Computed values

With HSE06, we obtain for a Si vacancy with added H near the interface of SiO2 on Si(001) (model 3) (3.4 Å into the Si from interface 1) (remark: one site in one model; a nearby site is lower; a lower state of another sort isn't counted; includes a wider rearrangement of the stack; not checked against measurements) a BE w.r.t. interstitial H at 8.3 Å into Si (BE > 0 if bound, EF = E_VBM of Si) of 1.71 eV and an energy gained on trapping H from an interstitial site 8.3 Å deep in the Si with EF at Si midgap of 1.88 eV.